Q: What does PBEsol+SOC give for AuPdSc2 (Fm-3m, #225)?
A: The DOS within ~0.2 eV of EF is 0.752 states/eV per atom.

Task: estimate the PET-MAD-S 1.6 (machine-learned potential) result for BeGeMgTe4 (I-4, #82).
Answer: mean atomic volume 30.4 Å3/atom

Task: estimate the DFT-PBEsol result for ZrCu2Ni2Ga (Imm2) (+0.5% biaxial strain in the (001) plane).
Answer: wavenumber of the lowest-lying optical phonon at the Brillouin zone centre (negative if imaginary) 68.97 cm^-1

Task: estimate the DFT-HSE06 result for BaHf3O8Sr (Cm, #8).
Answer: theoretical smallest valence-to-conduction band gap at the same k-point 5.949 eV

Task: estimate the DFT (LDA) result for Ta6CN5 (P-31m).
Answer: mean atomic volume 10.4 Å3/atom

Task: estimate the PET-OMat-S+D3(BJ) (machine-learned potential) result for Ca2VN3 (C2/c) (remark: without LO-TO splitting).
Answer: top zone-centre optical mode 757 cm^-1

Task: estimate the DFT-HSE06 result for I6LiRbTe (P312, #149).
Answer: theoretical smallest valence-to-conduction band gap at the same k-point 2.746 eV and orientationally averaged effective hole mass (harmonic average) 6.426 m_0

Task: estimate the DFT-r2SCAN result for Cd2O6PY (R-3, #148).
Answer: wavenumber of the lowest-lying optical phonon at the Brillouin zone centre (negative if imaginary) 71.38 cm^-1, mean electronic dielectric constant ε∞ 4.302, directionally averaged long-wavelength refractive index 2.074 and birefringence (ne − no) -0.057